| compound | symmetry | functional | E_form [eV/atom] |
|---|---|---|---|
| TiZr3Se8 | Pmm2 | PBE+D3(BJ) | -1.1 |